{"compound": "SnMgSi2O6", "space_group": "No. 146", "system": "two-dimensional crystal, 2 layers", "method": "SevenNet-l3i5+D3(BJ) (machine-learned potential)", "cleavage energy E_cl [J/m²]": 0.32}